Simulation summary

CpH adsorbed on Si-terminated TiSi(210) (axes b < c < a)
functional: rev-vdW-DF2
remark: this method missed its lab check on binding energies
harmonic-oscillator adsorption free energy at 10 Pa, 200 °C: 0.37 eV
harmonic-oscillator adsorption free energy at 10 Pa, 300 °C: 0.64 eV
harmonic-oscillator adsorption free energy at 10 Pa, 400 °C: 0.91 eV

an O vacancy holding one H in amorphous In-Zn oxide (In:Zn = 1:5), charge +1, with H bonded to Zn at 1.82 Å, In at 2.04 Å, and 2.69 Å from the nearest O
functional: r²SCAN
remark: a learned potential made the glass; this method's wavenumbers just missed their lab check
highest harmonic wavenumber of H: 1044 cm^-1
net atomic charge of H from Bader analysis: -0.50 e

SiH_ads → H_ads + Si_ads on the (111) surface of copper
functional: harmonic transition-state theory on optB88-vdW//rev-vdW-DF2
remark: the same calculation in rev-vdW-DF2 missed its lab check on barriers
log10(k$_{f}$/s⁻¹) at 200 °C: 8.5
log10(k$_{f}$/s⁻¹) at 300 °C: 9.3
log10(k$_{f}$/s⁻¹) at 400 °C: 9.9
log10 k$_{b}$ (s⁻¹ per site, unit coverages) at 300 °C: 11.4

NH3 adsorbed on β-Si3N4(0001) with 6.0 NH2 and 6.0 NH per nm², coverage 0.67 per nm², intact
functional: r²SCAN+rVV10
shortest hydrogen-to-acceptor distance, N-H···N, with the H from the adsorbate: 2.09 Å
largest Δd(N-H) on adsorption: 0.006 Å

the gas-phase reaction CH3C(CH3)NC(CH3)O → CH3C(CH3)NH + CH2CO
functional: RPBE//PBE0-D3(BJ)
remark: not checked against measurements
reaction enthalpy at 298 K: 88.8 kJ mol⁻¹

hydroxylated α-Al$_{2}$O$_{3}$(0001) surface with 15.3 bridging OH groups per nm², In atom (bonded to 3 C, and to O of the surface) of intact adsorbed InEt3, adsorbed at a surface density of 0.73 × 10¹⁴ per cm²
functional: PBEsol ΔSCF on r²SCAN+rVV10 geometries
remark: not checked against measurements
core-level In 3d5/2 binding-energy shift (relative to In bonded to 3 C in gaseous InEt3): -1.96 eV

Ru (P6$_{3}$/mmc, no. 194), impurity-diffusion jump of one nickel atom into a neighboring ruthenium vacancy, jump vector (0.33, 0.67, 0.5) in fractional coordinates, jump length 2.64 Å
functional: RPBE + a wind-force scattering model
remark: the same calculation in r2SCAN missed its lab check; not relaxed in its magnetic state; the calculated sign isn't robust; its sign is often wrong in transition metals
K (= Z*$_{w}$·ρ, j ∥ jump direction, negative along the electron flow): 6 μΩ·cm

reaction Mo((CH3)3CN)2(N(CH3)2)* → Mo((CH3)3CN)(N(CH3)2)* + (CH3)3CN* on Mo(111)
functional: harmonic transition-state theory on r²SCAN+rVV10//rev-vdW-DF2
remark: the same calculation in rev-vdW-DF2 missed its lab check on barriers
log10(k$_{f}$/s⁻¹) at 200 °C: 9.3
log10(k$_{f}$/s⁻¹) at 300 °C: 9.9
log10(k$_{f}$/s⁻¹) at 400 °C: 10.3
log10 k$_{b}$ (s⁻¹ per site, unit coverages) at 300 °C: 2.5

atomic N adsorbed on Rh(111) precovered with 4.0 C per nm², 1.01 nm² cell
functional: rev-vdW-DF2
net charge of the adsorbed species by Bader analysis: -0.64 e
change in work function due to adsorption: 0.12 eV
highest harmonic wavenumber of the adsorbate: 562 cm^-1

shorted capacitor of wurtzite Al0.67Sc0.33N (0001) on Ti-ended TiN(111) and under Ru(0001), 8 cation planes thick, ordered alloy with zigzag chains of the rarer cation, rock-salt TiN and hcp Ru strained to fit the film, abrupt single-domain model, polarized toward the top interface, at the interface that the polarization points toward
functional: r²SCAN+rVV10
remark: not checked against measurements; the bottom electrode is strained by up to 5.6%
vertical distance between the outermost film cations and the electrode's surface plane: 2.39 Å
out-of-plane buckling of the electrode's atomic layer adjacent to the film: 0.28 Å
Bader charge summed over the near half of the electrode, per interface area: -4.31 e/nm²
average Bader charge per N atom in the film's outermost N layer: -2.19 e
maximum height of the film's N atoms above its outermost cation plane: -0.43 Å

oxygen-deficient Mg-doped rutile TiO$_{2}$ (1 Ti-site Mg and 1 O vacancy in 8 f.u.), most stable configuration found, (101)-oriented film coherently strained on SnO$_{2}$, P1 symmetry, axes of the ideal rutile cell, monodomain, 0 K, fixed strain
functional: r²SCAN+rVV10 with PBEsol's Born charges and ε∞
remark: this method missed its lab check; for one orientation of the dopants; the cell is polar, so this may be a frozen ferroelectric's response; r2SCAN+rVV10 missed a lab check of how strain shifts anatase's soft mode; undoped rutile TiO2 comes out much too soft
out-of-plane ΔP at 1 MV/cm (softer polarity): 8.69 μC cm⁻²
stored energy density U (E = 1 MV/cm, out of plane, softer polarity): 4.52 J/cm³

O in place of one Pd atom 1.9 Å below the Pd(100) surface, O relaxes off the site
functional: RPBE on rescaled rev-vdW-DF2 geometries
remark: the same calculation in rev-vdW-DF2 missed its lab check on pure metals; metastable, as the impurity lies over 1 eV lower away from the site
substitution energy ΔE$_{sub}$ (O reservoir: H$_{2}$O gas minus H$_{2}$, Pd reservoir: solid Pd): 3.55 eV
E$_{seg}$ (vs. equivalent site 3.9 Å deep, negative when this site is preferred): 0.05 eV